First-principles data

CaMgSi2O6 in non-crystalline form, reaction Ca-O + HF → Ca-F + H-O of one molecule with one Ca-O bond, single typical site, bond length 2.26 Å, first shell of target Ca: 6 O, of leaving O: 1 Si and 3 Ca, angles to the bond at O: 90°, 117°, 127° by PBE0-D3(BJ) on r2SCAN+rVV10 geometries (remark: a learned potential made the glass; the molecule falls apart with no barrier; the attacked bond doesn't fully break) -> computed Γ-point electronic gap of the cell in the reaction's final state 6.52 eV
GeSe in non-crystalline form, reaction Ge-Se + HCl → Ge-Cl + H-Se of one molecule with one Ge-Se bond, single site selected for low ETS, d(Ge–Se) = 2.41 Å, θ(Ge–Se–Ge) = 113°, attacked Ge bonded to 1 Se + 3 Ge, leaving Se to 2 Ge by PBE0-D3(BJ) on r2SCAN+rVV10 geometries (remark: a learned potential made the glass; the attacked bond doesn't fully break) -> computed HOMO–LUMO gap of the transition-state cell at Γ 1.99 eV, computed Γ-point electronic gap of the cell in the reaction's final state 1.96 eV
InGaZnO4 in non-crystalline form, reaction Ga-O + HCl → Ga-Cl + H-O of one molecule with one Ga-O bond, local environment of one typical 1.84 Å bond: 4 O around the attacked Ga, 2 Ga and 1 Zn around the leaving O, whose remaining bonds make 115° and 122° with that bond by PBE0-D3(BJ) on r2SCAN+rVV10 geometries (remark: a learned potential made the glass; the molecule falls apart with no barrier; the attacked bond doesn't fully break) -> computed Γ-point electronic gap of the cell in the reaction's final state 3.38 eV
Nb2O5 in non-crystalline form, reaction Nb-O + CH3OH → Nb-OCH3 + H-O of one molecule with one Nb-O bond, for one 2.05 Å Nb–O bond chosen for its low-energy transition state, attacked Nb coordinated by 6 O, leaving O by 2 Nb, Nb–O–Nb angle 135° by PBE0-D3(BJ) on r2SCAN+rVV10 geometries (remark: a learned potential made the glass; the attacked bond doesn't fully break) -> computed HOMO–LUMO gap of the transition-state cell at Γ 4.82 eV, computed Γ-point electronic gap of the cell in the reaction's final state 4.58 eV